Simulation summary

Compound; Symmetry; Case; Functional; Remark; Result
RhSi; Pnma; Au diffusing interstitially, b is the shortest and c the longest lattice vector; RPBE on r2SCAN geometries; not checked against measurements; "activation energy for migration in the [010] direction 0.83 eV; migration barrier in all three dimensions 1.58 eV; highest saddle-point energy along the Au diffusion path relative to bulk Au 4.43 eV"
HfC; Fm-3m; Os diffusing interstitially; optB86b-vdW on r2SCAN geometries; not checked against measurements; "migration barrier in all three dimensions 0.97 eV; highest saddle-point energy along the Os diffusion path relative to bulk Os 10.48 eV"
CaF2; Fm-3m; Cr diffusing interstitially, path: the lowest for long-range travel, charge +1; PBEsol; "depends on the cell's size; not checked against measurements"; "migration barrier 1.42 eV; ΔV_m (> 0 if the migration barrier rises under compression) 12.9 Å³"
diffusion of the interstitial C in bulk NiAl; -; -; PBEsol; the same calculation in r2SCAN missed its lab check; migration energy 0.42 eV
NbSi2; P6222; V migration by the interstitial mechanism; r²SCAN; not checked against measurements; "migration barrier in all three dimensions 1.10 eV; highest saddle-point energy along the V diffusion path relative to bulk V 4.40 eV"
W; Im-3m; Ca diffusion via vacancies, replacing tungsten, with a tungsten-site vacancy as its partner; RPBE on r2SCAN geometries; not checked against measurements; "migration barrier in all three dimensions 1.84 eV; highest transition-state energy among the impurity hops, referenced to the ground-state impurity–vacancy complex 0.35 eV; binding energy of the solute–vacancy pair (positive values mean binding) 0.55 eV"
AlSc; Pm-3m; Mg diffusion via vacancies, replacing aluminum, with an aluminum-site vacancy as its partner; optB86b-vdW on r2SCAN geometries; "not checked against measurements; the whole cell distorts, so it may depend on the cell's size; an upper bound; activation energies built on it missed their lab check"; "migration barrier in all three dimensions 2.62 eV; highest transition-state energy among the impurity hops, referenced to the ground-state impurity–vacancy complex 2.22 eV"
diffusion of the interstitial O in bulk RuAl; -; -; RPBE; the same calculation in r2SCAN missed its lab check; migration energy 1.26 eV